First-principles data

At the RPBE at r2SCAN's lattice level, the Hᵢ–Al_Ga center in monoclinic indium gallium zinc oxide in P2/m (row-ordered Ga/Zn, charge state +1, C1 symmetry (close to Cs)) shows a bond length H-O (at the defect) of 0.977 Å, a distance H···O (to the nearest acceptor that the defect's H faces) of 2.087 Å and a mean distance from Al to 3 O neighbours (for the defect's Al) of 1.817 Å.
According to LAK on r2SCAN geometries, an O atom (bonded to 1 In and 2 Zn; to 1 In and 3 Zn without the defect; 3.92 Å from the defect) at an O vacancy (charge +2; the missing O was bonded to 1 In and 2 Zn; nearest metals In at 2.1 Å, Zn at 2.3 Å, Zn at 3.0 Å, Ga at 3.3 Å and Zn at 3.4 Å) in amorphous In-Ga-Zn-O (In:Ga:Zn = 1:3:6) (remark: such values missed their lab check; a learned potential made the glass) has a quadrupole coupling C_Q of ¹⁷O of 4.31 MHz.
According to RPBE, one Rh adatom on Rh(111) with substitutional Mo at x = 0.25 in the first atomic layer (remark: not checked against measurements; the program warned about an electronic state; the added element's arrangement is assumed) has a hopping diffusion barrier in the easiest direction of 0.854 eV.
At the RPBE//rev-vdW-DF2 level, the reaction MoCl4(g) + 2/3 Al(CH3)3(g) → Mo(s) + 2/3 AlCl3(g) + 2 CH3Cl(g) (remark: this method missed its lab check, putting depositions too far uphill) shows an electronic reaction energy of -0.76 eV, a reaction free energy with each gas at 1 bar (200 °C) of -1.07 eV, a reaction free energy with each gas at 1 bar (300 °C) of -1.14 eV and a reaction free energy with each gas at 1 bar (400 °C) of -1.20 eV.
At the r2SCAN+rVV10 level, the band of the bend of SiH bonded to three Si (2 modes per cell) at the reacting site before the step O-H* + HfCl4 → O-HfCl3* + HCl on Si(100)-(2×1) with 0.5 ML OH and 0.5 ML H (one of each on every dimer, OH all on one side of the row) (A_cell = 1.2 nm²) (remark: not checked against measurements; this method's intensities are noisy on Si and Ge, and weak ones by twofold or more) shows an infrared intensity (per cell, field normal to the surface) of 0.2 km/mol.
At the r2SCAN level, an O atom (neighbours Ga at 1.83 Å (which has 4 O), Zn at 1.92 Å (4 O), Zn at 1.92 Å (4 O); 3.5 Å from the defect) at an O vacancy (charge 0; the missing O was bonded to 2 In and 1 Ga; nearest metals Ga at 1.6 Å, In at 1.7 Å, In at 2.2 Å, Zn at 2.7 Å and Ga at 2.7 Å) in amorphous In-Ga-Zn oxide (In:Ga:Zn = 1:3:2) (remark: not checked against measurements; a learned potential made the glass; with the core hole its sign may differ) shows an initial-state O 1s binding-energy shift (relative to its element's mean in the defect-free film) of -0.37 eV and an initial-state O 1s binding-energy shift (relative to the same atom without the defect) of -0.96 eV.
At the r2SCAN with semicore states level, an O atom (bonded to 1 In, 1 Ga and 2 Zn at 1.84 to 2.31 Å) in amorphous In-Ga-Zn oxide (In:Ga:Zn = 4:1:1) (defect-free, quenched sample 1) (remark: such values missed their lab check; a learned potential made the glass) shows a quadrupole coupling C_Q of ¹⁷O of 3.65 MHz.
According to PBE0-D3(BJ)/SMD//B3LYP-D4, the aqueous cleavage of the Si-N bond of Si(NH2)2-NH in the ring Si(NH2)2NH(SiH2NH) (a cluster model of silicon nitride) by acid hydrolysis with H3O⁺ (3 further explicit waters, etchant at 1 mol/L, a second alternative to the lowest path found, associative path) (remark: this method missed its lab check; a structure keeps a stray imaginary mode; ωB97M-V's Si-N barriers are far below those from measured etch rates) has a Gibbs energy barrier at 25 °C (largest rise from the reactants or any minimum reached first) of 20.8 kJ/mol.
At the scalar-relativistic r2SCAN level, an isolated pair of neutral Si and Ar atoms (lowest electronic state found, the interaction energy over the bare nuclei's repulsion) (remark: not checked against measurements) shows a screening function (0.45 Å apart) of 0.107, a screening function (0.5 Å apart) of 0.0885, a screening function (0.6 Å apart) of 0.0628, a screening function (0.7 Å apart) of 0.0470, a screening function (0.8 Å apart) of 0.0368 and a screening function (0.9 Å apart) of 0.0289.
According to r2SCAN on HSE06 geometries, As_Si in β-trisilicon tetranitride (charge -2, spin 1/2, about C1 symmetry, nucleus: N with 2 Si at 1.64 Å, 2.46 Å from the atom with the most spin) (remark: this charge is never the stable one; in a test radical the isotropic part was over 25% off the all-electron value) has an isotropic ¹⁴N hyperfine coupling a of 47.2 MHz and an axial ¹⁴N hyperfine coupling b (A∥ = a + 2b) of 6.18 MHz.
According to PBEsol, Zn_Ni in B2 nickel monoaluminide in Pm-3m (remark: not checked against measurements) has a change in formation energy at a hydrostatic volume change of -1.5% of 77 meV, a change in formation energy at a hydrostatic volume change of +1.5% of -76 meV, a change in formation energy at -2% biaxial strain in the (001) plane of 67 meV, a change in formation energy at +2% biaxial strain in the (001) plane of -76 meV, a change in formation energy at -1% strain under uniaxial stress along [100] of 9 meV and a change in formation energy at +1% strain under uniaxial stress along [100] of -12 meV.
According to r2SCAN, Hf₀.₂₅Zr₀.₇₅O₂:Ce (Pca2₁, Ce on 6.25% of cation sites) (cell relaxed to zero stress, single Zr₂₃Hf₇Ce₂O₆₄ SQS, all units switched together through Pbcm, oxygen penetrating the cation planes) (remark: not checked against measurements) has a switching barrier of 149.5 meV per formula unit, an energy of the reversed state relative to the start, with the dopants left in place of -0.4 meV per formula unit and a spontaneous polarization (half the charge switched along c) of 69.6 μC/cm².
According to PBE0-D3(BJ) on r2SCAN+rVV10 geometries, the reaction B-N + H2O → B-OH + H-N of one molecule with one B-N bond in amorphous SiBCN with 8 at.% H (Si₂₈B₂₄N₅₄C₈H₁₀ model) (at a 1.49 Å bond chosen as representative, where the B under attack is bound to 2 N and 1 C and the departing N to 1 B and 2 Si, that N having back bonds at 104° and 129° to the bond) (remark: the same calculation in r2SCAN+rVV10 missed its lab check on reaction energies; the glass is a bond-switching model; this glass's gap and easiest reactions may be those of defects) has a reaction energy (from the free gas and the empty glass, negative if favourable) of -0.70 eV.
At the r2SCAN+rVV10 with HSE06 band edges level, Si_Zn in cubic zinc telluride in F-43m (under the most favourable growth conditions for the dopant, Δμ_Si = 0 eV and Δμ_Zn = -0.91 eV relative to the elemental phases) (remark: not checked against measurements) shows a formation energy with Fermi level at valence band top (charge +2) of -0.08 eV, a formation energy with Fermi level at valence band top (charge +1) of 0.80 eV, a formation energy with Fermi level at valence band top (charge 0) of 1.87 eV, a formation energy with Fermi level at valence band top (charge -1) of 4.21 eV, a formation energy with Fermi level at valence band top (charge -2) of 6.29 eV and a formation energy with Fermi level in mid gap of 1.87 eV.
At the PBEsol ΔSCF on HSE06 geometries level, a Si atom (bonded to 3 O at 1.64 to 1.65 Å and 1 Si at 2.42 Å; 1.4 Å from the defect's centre; 5.1 Å into the amorphous SiO2 from the interface at the Ga face (0001) of GaN) at an O vacancy (charge 0; 4.4 Å into the amorphous SiO2 from the interface at the Ga face (0001) of GaN) in a stack of SiO2 on the polar faces of GaN (remark: atoms' shifts narrowly missed their lab check; one small model of the interface; the frozen core made Si's shifts 12% too large in test molecules) shows a core-level Si 2p binding-energy shift (relative to the mean line inside the amorphous SiO2 without the defect) of -0.72 eV, an initial-state part of the Si 2p shift (relative to the mean line inside the amorphous SiO2 without the defect) of -0.22 eV and a final-state (screening) part of the Si 2p shift (relative to the mean line inside the amorphous SiO2 without the defect) of -0.50 eV.
According to PBEsol ΔSCF on r2SCAN geometries, the V_O–S_O center in monoclinic hafnium dioxide (charge +2, on the O site with 3 Hf at 2.04 to 2.14 Å, atom: Hf with 5 O at 2.02 to 2.17 Å and 1 S at 2.43 Å, 2.3 Å from the defect) (remark: such values missed their lab check, which had only other elements; the frozen core may make Hf's shifts 10 to 20% too large) has a core-level Hf 4f binding-energy shift (relative to the perfect crystal) of 0.38 eV.
According to rev-vdW-DF2, adsorbed SiH₃ on the Ni/Si-terminated (111) surface of NiSi at a cyclopentadienyl precoverage of 1.9 nm⁻² (lateral cell area: 1.54 nm²) (remark: this method missed its lab check on clean surfaces) has a formation energy (against SiH4(g) and H2(g)) of -0.90 eV.
According to HISS, a Si dangling bond (three C back bonds) near the interface of SiO₂ with the polar faces of 4H-SiC (0.8 Å into the 4H-SiC from interface 1, the Si face, (0001), of 4H-SiC against SiO2, total charge 0, reaction: Si-H + NH3 → Si-NH2 + H2) (remark: one path at one site in one model; the bonds that change differ from those named; not checked against measurements) has an energy of the initial state relative to the neutral passivated site alone and NH3 in the gas of 0.44 eV and an energy of the final state relative to the neutral passivated site alone and NH3 in the gas of 0.67 eV.
At the r2SCAN+rVV10 level, one H2 molecule on free-standing monolayer 1H-MoS2 with two S vacancies, one in each face and as close as they can be (saddle-point configuration for penetration) (remark: the gas bonds to the opening on its way, and may stay there; the molecule splits and forms again on the way; the molecule can also react with the sheet) shows a distance of its centre of mass from the sheet's mid-plane of 2.05 Å, a lateral distance of its centre of mass from the defect's centre of 0.67 Å, an acute angle between the molecule's axis and the sheet's normal of 58 degrees, a Bader charge of the molecule of -0.05 e, a shortest distance from the molecule's H to the sheet's Mo of 2.14 Å and a H-H bond length in the molecule of 0.782 Å.
According to r2SCAN, As on Si's site next to C on Si's site in 4H-SiC in P63mc (4H polytype, charge +1, C1 symmetry, local vibrational mode: the 3rd highest of 6 found about its light atoms, mostly of atoms other than the defect's C, in a phonon gap) (remark: the defect has a further local mode, which wasn't calculated) has a share of the mode's kinetic energy (on the defect's C) of 0.03.
According to r2SCAN+rVV10, a regular Hf-O bond near the interface of amorphous HfO2 on amorphous Al2O3 (1.3 Å into the amorphous HfO2 from interface 1, total charge 0, reaction: Hf-O + H2 → Hf-H + H-O) (remark: one path at one site in one model; the bonds that change differ from those named; not checked against measurements) has an energy of the initial state relative to the neutral site alone and H2 in the gas of 1.10 eV, an energy of the transition state relative to the neutral site alone and H2 in the gas of 1.22 eV and an energy of the final state relative to the neutral site alone and H2 in the gas of 0.46 eV.
At the CCSD(T)//ωB97X-D3(BJ) level, the gas-phase dissociation AlMe2(iBu) → AlMe(iBu) + CH3 (remark: not checked against measurements) shows a bond dissociation energy at 0 K of 3.54 eV.
At the r2SCAN level, Rh on Ti's site at the top of the slip by 1/3[-12-10] on (10-10) in Ti in P63/mmc (remark: this method probably overstates the magnetism) shows a distance from Rh to its nearest atom (on the site nearest the fault plane) of 2.414 Å and a distance from Rh to its nearest atom (far from the fault) of 2.786 Å.
According to DD-PBE0, F on O's site in amorphous In-Ga-Zn oxide (In:Ga:Zn = 10:1:1) (at an O site originally bonded to Zn at 1.97 Å, In at 2.13 Å, Ga at 2.15 Å, In at 2.21 Å, Fermi level at the conduction band minimum, against ½F2 and ½O2) (remark: a learned potential made the glass; not checked against measurements; one site in one model) has a formation energy (charge +1) of -1.36 eV.